Task: estimate the DFT-LDA result for Ga2SeS [P2/m].
Answer: volume per atom 22.3 Å^3/atom

Q: What does WC give for wolframite-type InVO4 [P2/c]?
A: The calculated E$_{g}$^dir is 1.632 eV.

Q: What does optB88-vdW give for LiYRhSb [F$\bar{4}$3m, No. 216]?
A: The formation energy per atom is -0.84 eV/atom.

Q: What does DFT (r2SCAN) give for CuIn$_{2}$AsSe$_{2}$ [I$\bar{4}$m2, No. 119] (-1.5% biaxial strain in the (001) plane)?
A: The volume per atom is 25.6 Å^3/atom.